Computed values

| crystal | space group | method | remark | result |
|---|---|---|---|---|
| CaY14HfON15 | Pmma | r2SCAN+rVV10 | - | theoretical band gap 0.0 eV |
| B4As4S7 | P-1, #2 | HSE | - | theoretical band gap 2.9 eV |
| ordered Mg0.2Zn0.8O(010) surface | Pna21, #33 | r²SCAN | - | ionization potential 6.3 eV |
| LaCuAs2(102) surface | P4/nmm, #129 | r2SCAN+rVV10 | - | work function 3.8 eV |
| CaPdGe3 | Pm-3n, #223 | r²SCAN | - | density 6.30 g/cm³; energy above competing phases 102 meV/atom; cohesive energy 4.00 eV/atom; states at Fermi level 0.25 per eV per atom |
| Hf4Pb2C3(0001) surface | P-6m2, #187 | r²SCAN | on the second side of (0001), next to Pb | barrier to splitting gaseous H2 in r2SCAN 1.63 eV; energy of H2's fragments side by side in r2SCAN 1.16 eV; transition-state energy for splitting H2 in r2SCAN 1.63 eV |
| FeIrSi | Pnma, #62 | r²SCAN | - | shear modulus 70 GPa; Young's modulus 187 GPa |
| NaSn2I5 | Cmcm | r²SCAN | - | formation energy -0.7 eV/atom |
| CsNb3O6 | Cm | r2SCAN+rVV10 | - | theoretical band gap 0.9 eV |
| OsSbP | P21/c, #14 | r²SCAN | - | density 10.52 g/cm³; energy above competing phases 78 meV/atom; cohesive energy 4.91 eV/atom |
| Mg2WMo5S8 | P1 | r2SCAN+rVV10 | - | volume 18 Å³/atom |
| K6Cu3MnTa2Se4S8 | Fddd, #70 | HSE | - | theoretical least direct gap 0.75 eV; theoretical band gap with spin-orbit coupling 0.68 eV |